Bi3GaHf2 (P-4m2, No. 115), at 3 GPa
functional: hybrid DFT (HSE06)
theoretical band gap: 0.0 eV

HfZn2 (P6/mmm)
functional: DFT-PBEsol
theoretical band gap: 0.0 eV
experiment: HfZn2 (cubic Laves, MgCu2 type, Fd-3m): band gap = 0 eV (a metal, no gap)

SnGe2STe2 (Cm, No. 8)
functional: DFT (LDA)
theoretical band gap: 0.3 eV

HgMgSi2As4 (I-4, No. 82)
functional: optB88-vdW
theoretical band gap: 0.5 eV

RuNa2ClBr5 (I4mm, No. 107)
functional: hybrid DFT (HSE06)
remark: doubtful
theoretical band gap: 1.8 eV

Y2C3N6 (C2/m, No. 12), ε_biax = +2.4% in the (001) plane, all other strains zero
functional: LC-ωPBE
theoretical band gap: 8.8 eV

YP5 (P21/m, No. 11), uniaxial ε_[010] = +1.6%, ε⊥ = 0
functional: hybrid DFT (HSE06)
theoretical band gap: 0.7 eV

CdScLaHg (F-43m, No. 216)
functional: vdW-DF2
theoretical band gap: 0.0 eV

GaAl5N5As (Cm)
functional: DFT (r2SCAN)
theoretical band gap: 0.0 eV

ordered Al0.25In0.75N (P-43m, No. 215)
functional: evGW0@r²SCAN
theoretical band gap: 1.4 eV

In5CoLu (P4/mmm, No. 123)
functional: hybrid DFT (HSE06)
theoretical band gap: 0.0 eV

Li3PSe4 (I-42m)
functional: HISS
theoretical band gap: 3.5 eV

CuPdLa2Ge2 (P-6m2, No. 187), uniaxial ε_[1-100] = +2.4%, ε⊥ = 0
functional: MS-PBEl
theoretical band gap: 0.0 eV

PtRb2 (Fm-3m, No. 225)
functional: PBE0
theoretical band gap: 3.0 eV

paramontroseite VO2 (Pnma, No. 62), shear strain of +5.4% between the [001] and [100] directions
functional: TPSS
theoretical band gap: 0.0 eV
experiment: unstrained VO2 (phase not stated): band gap = 0.67 eV (semiconducting state, below transition)

Mg4Te3Se (P63mc)
functional: hybrid DFT (HSE06)
theoretical band gap: 3.2 eV

B4 MgO
functional: hybrid DFT (HSE06)
theoretical band gap: 5.1 eV
experiment: MgO (rock-salt, Fm-3m): band gap = 7.8 eV (approximate)

Cu2O (Pn-3m, No. 224), ε_biax = +3% in the (111) plane, all other strains zero
functional: RS-DDH
theoretical band gap: 1.5 eV
experiment: unstrained Cu2O (Pn-3m): band gap = 2.1 eV (298 K)

ordered Zr1.5Ti1.5Te2 (Amm2, No. 38), uniaxial strain ε = -1% along [100]
functional: r²SCAN+D3(BJ)
theoretical band gap: 0.0 eV

Zr2Zn2GaGe (P-6m2)
functional: HSEsol
theoretical band gap: 0.0 eV

Au2ThCs2Se4 (C2/m, No. 12)
functional: hybrid DFT (HSE06)
theoretical band gap: 2.1 eV

Nb2Si (I4/mcm, No. 140)
functional: WC
theoretical band gap: 0.0 eV

VTi2SiC4 (P3m1), -0.5% uniaxial strain along [11-20]
functional: vdW-DF-cx
theoretical band gap: 0.0 eV

Au2Ga2Se3Te (R3m), on the lattice of Tl2Ga2Se3Te
functional: HISS
theoretical band gap: 0.0 eV

AgNb2C (P63/mmc, No. 194)
functional: DFT (r2SCAN)
theoretical band gap: 0.0 eV

ZrS2 (R-3m, No. 166)
functional: HSE06+D3(BJ)
theoretical band gap: 1.7 eV
experiment: ZrS2 (P-3m1): band gap = 1.82 eV

GeSe2 (P63mc, No. 186), ε_biax = -4.5% in the (0001) plane, all other strains zero
functional: hybrid DFT (HSE06)
theoretical band gap: 0.0 eV
experiment: unstrained GeSe2 (amorphous): optical gap = 2.25 eV

GaNi2Y2 (Immm, No. 71), under biaxial strain of +0.75% in the (001) plane
functional: hybrid DFT (HSE06)
theoretical band gap: 0.0 eV

Cd3MgS2Se2 (R3m, No. 160), under biaxial strain of -1% in the (0001) plane
functional: DFT-PBEsol
theoretical band gap: 0.0 eV

InTlRb2Te2 (Pm, No. 6)
functional: PBEsol+D3(BJ)
theoretical band gap: 1.1 eV

Pb3S2Br2 (C2/m)
functional: hybrid DFT (HSE06)
theoretical band gap: 2.0 eV

AuCaSi (Pmma, No. 51)
functional: DFT (r2SCAN)
theoretical band gap: 0.0 eV